compound	space group	system	theory	remark	result
Ni3CoSi8	#65	+1% biaxial strain in the (001) plane, other dimensions held	GFN1-xTB (tight binding)	-	elastic strain energy 2.059 meV/atom; avg. in-plane stress (+ = tension) 2.236 GPa
HgVLu	#42	-3% biaxial strain in the (010) plane	MACE-MPA-0 (machine-learned potential)	-	elastic strain energy 17.73 meV/atom; avg. in-plane stress (+ = tension) -5.004 GPa
PtCo3GeSi3	#146	-2.4% biaxial strain in the (0001) plane	PET-MAD-S 1.6 (machine-learned potential)	-	elastic strain energy 9.949 meV/atom; avg. in-plane stress (+ = tension) -5.982 GPa
Sn2Cu3Ag3	#25	-3% biaxial strain in the (001) plane	PET-OMat-S (machine-learned potential)	-	elastic strain energy 7.041 meV/atom; avg. in-plane stress (+ = tension) -2.368 GPa
MoSeTe	P-3m1	+3% biaxial strain in the (0001) plane, other dimensions held	PET-OMAD-S+D3(BJ) (machine-learned potential)	-	elastic strain energy 23.19 meV/atom; avg. in-plane stress (+ = tension) 5.756 GPa
RhRu11	#38	-1.2% biaxial strain in the (010) plane	r2SCAN	doubtful	elastic strain energy 8.475 meV/atom
NiCoFe2	#99	+4.5% uniaxial strain along [110]	MEAM (force field)	-	elastic strain energy 10.67 meV/atom; σ (uniaxial, tension positive) 7.021 GPa
Ba2TiSnO6	P4/mmm	+1% biaxial strain in the (001) plane	PET-OMat-S (machine-learned potential)	-	elastic strain energy 2.373 meV/atom; avg. in-plane stress (+ = tension) 2.683 GPa
CdTe	-	+1.2% uniaxial strain along [001]	PBEsol	-	elastic strain energy 0.354 meV/atom; σ (uniaxial, tension positive) 0.307 GPa
W2Ta3C5	#71	+1% biaxial strain in the (001) plane	MACE-MPA-0 (machine-learned potential)	-	elastic strain energy 4.238 meV/atom; avg. in-plane stress (+ = tension) 6.152 GPa
ZnCdTe2	#156	-1.5% biaxial strain in the (0001) plane	LDA	-	elastic strain energy 3.957 meV/atom; avg. in-plane stress (+ = tension) -1.417 GPa
GeSiN2O	#8	+0.5% uniaxial strain along [100]	PET-MAD-S 1.6 (machine-learned potential)	-	elastic strain energy 0.174 meV/atom; σ (uniaxial, tension positive) 0.875 GPa